| Compound | Space group | System | Method | Near-Fermi-level density of states (DOS, window half-width ≈ 0.2 eV) [states/eV per atom] | Strain energy [meV/atom] | Average in-plane stress (tensile positive) [GPa] |
|---|---|---|---|---|---|---|
| Nb2CAs MAX phase | P63/mmc | +2.4% biaxial strain in the (0001) plane | r2SCAN | 0.318 | 17.68 | 8.127 |